Computed values

r2SCAN on HSE06 geometries predicts that a Si vacancy (V_Si) in α-quartz SiO2 (P3_221) (charge -3, spin 1/2, about C1 symmetry, nucleus: O with 1 Si at 1.61 Å, with the most spin) (remark: HSE06, which gave the structure, may spread the hole too far; in a test radical the isotropic part was over 25% off the all-electron value) has a ¹⁷O A_iso of -104 MHz and an electron–nuclear dipolar coupling constant T for ¹⁷O (A∥ = A_iso + 2T) of -98.1 MHz.

DD-PBE0 on HSE06 geometries gives a complex of the O self-interstitial and a Si atom occupying a Hf lattice site (O_i–Si_Hf) in monoclinic HfO2 (P2_1/c) (charge -1, spin 1/2, about C1 symmetry, nucleus: O with 3 Hf at 2.09 to 2.15 Å, 4.45 Å from the atom with the most spin) (remark: this charge is never the stable one) a ¹⁷O A_iso of -7.24 MHz, an electron–nuclear dipolar coupling constant T for ¹⁷O (A∥ = A_iso + 2T) of -2.65 MHz, a C_Q(¹⁷O) of 1.04 MHz and an integrated spin magnetization in the atom's Voronoi volume of 0.015 electrons.